DFT results

- In$_5$SiS$_4$ (space group I4/m, #87): DFT (PBEsol) energy of formation -0.38 eV/atom
- C6H6BIO2 (space group P-1): rVV10 (remark: doubtful) hole mass (harmonic mean over directions) 3.532 m_e
- CaBa$_2$SeO$_6$ (space group Fm$\bar{3}$m, #225): DFT-LDA bulk modulus 132 GPa
- Ga$_2$In$_2$ScN$_5$ (space group Imm2, #44): PET-OMAD-S (machine-learned potential) energy of formation -0.55 eV/atom